Formula  Space group  Case  Functional  Remark  Surface energy σ [J m-2]
orthorhombic La$_{2}$GaTe  #63  (001) surface plane, 13.1 Å thick  mBEEF  doubtful: it includes the strain energy of another functional's geometry  0.77
Cd2HgTe3  Imm2  (010) surface, 20.7 Å film  SevenNet-l3i5 (machine-learned potential)  -  0.17
VO  P4/nmm  (100) surface, 12.6 Å film  r²SCAN+D3(BJ)  -  1.14
CuFeSb  R3m  (11-20) surface, 4.1 Å film  r²SCAN  -  0.99
monoclinic MnAuO$_{3}$  #11  (100) surface plane, 13.3 Å thick  LDA+U  not the ground state; doubtful: it includes the strain energy of another functional's geometry  1.83
orthorhombic TiRh$_{2}$  #62  (100) surface plane, 10.5 Å thick  LDA  doubtful: it includes the strain energy of another functional's geometry  3.04
tetragonal MgZrN$_{2}$  #141  (110) surface plane, 14.1 Å thick  LDA  doubtful: it includes the strain energy of another functional's geometry  2.83
Ca4Ag2Ga  R-3m  (0001) surface, 8.3 Å film  SevenNet-0 (machine-learned potential)  -  0.27
hexagonal Mn$_{2}$IrN  #187  (11$\bar{2}$0) surface plane, 9.2 Å thick  PBEsol  doubtful  3.24
monoclinic La$_{2}$FeCoCGe$_{2}$  #8  (010) surface plane, 4.0 Å thick  r²SCAN  doubtful: it includes the strain energy of another functional's geometry  1.53
tetragonal TiVGe  #129  (100) surface plane, 10.6 Å thick  HSE06  doubtful: it includes the strain energy of another functional's geometry  2.68
tetragonal Ga$_{4}$GeSb$_{2}$Te  #121  (100) surface plane, 6.0 Å thick  r²SCAN  -  0.66
tetragonal In$_{4}$SnTe$_{5}$  #139  (001) surface plane, 15.5 Å thick  PBEsol  -  0.25
hexagonal Cu$_{3}$Ge  #194  (10$\bar{1}$0) surface plane, 13.6 Å thick  PBEsol+D3(BJ)  doubtful: it includes the strain energy of another functional's geometry  2.06
hexagonal YbNiAl  #189  (10$\bar{1}$0) surface plane, 17.1 Å thick  HSEsol  doubtful: it includes the strain energy of another functional's geometry  1.19
tetragonal SrPdAuAs$_{2}$  #129  (100) surface plane, 6.7 Å thick  PBEsol  -  0.86
trigonal CsKNa$_{2}$Te$_{2}$  #164  (11$\bar{2}$0) surface plane, 10.7 Å thick  HSE06  -  0.27
tetragonal Pt$_{4}$GaSn  #123  (101) surface plane, 6.8 Å thick  MACE-MPA-0 (machine-learned potential)  -  0.91
tetragonal SrPdZnGe$_{2}$  #119  (100) surface plane, 8.5 Å thick  LDA  doubtful: it includes the strain energy of another functional's geometry  1.12
rhombohedral Ni$_{3}$Sn$_{2}$  #166  (10$\bar{1}$1) surface plane, 17.6 Å thick  LDA  doubtful: it includes the strain energy of another functional's geometry  1.40
hexagonal Sc$_{3}$O  #182  (11$\bar{2}$0) surface plane, 8.4 Å thick  SevenNet-0 (machine-learned potential)  -  0.84
Hg5SeTe4  I-4  (100) surface, 20.3 Å film  r²SCAN+D3(BJ)  -  0.34
tetragonal Pt$_{8}$Sn  #139  (001) surface plane, 5.9 Å thick  r²SCAN  -  1.82
TiPo  P63/mmc  (10-10) surface, 12.9 Å film  PBEsol  -  0.38
Zr2V3Ir  P63/mmc  (10-10) surface, 8.9 Å film  r²SCAN+SOC  doubtful: it includes the strain energy of another functional's geometry  2.46
hexagonal Hf$_{6}$ZnSn$_{2}$  #189  (10$\bar{1}$0) surface plane, 6.6 Å thick  r²SCAN  -  1.97
rhombohedral Y$_{2}$GaTe  #166  (11$\bar{2}$0) surface plane, 10.1 Å thick  HSE06  doubtful: it includes the strain energy of another functional's geometry  1.06
HfPtGe  Pnma  (001) surface, 11.5 Å film  PET-OMAD-S (machine-learned potential)  -  2.06
orthorhombic BaHfS$_{3}$  #62  (001) surface plane, 10.4 Å thick  PET-OMat-S (machine-learned potential)  doubtful: the cells may differ in a second way, such as a distortion that only some of them made, so their differences needn't come from the stated change  0.51
orthorhombic Pt$_{3}$Si  -  (100) surface plane, 11.0 Å thick  HSEsol  doubtful: it includes the strain energy of another functional's geometry  2.03
orthorhombic CuPtSb  #64  (001) surface plane, 12.9 Å thick  HSE12s  doubtful: it includes the strain energy of another functional's geometry  1.20
trigonal Co$_{2}$NiCu$_{3}$  #156  (11$\bar{2}$0) surface plane, 4.9 Å thick  EAM (force field)  -  1.93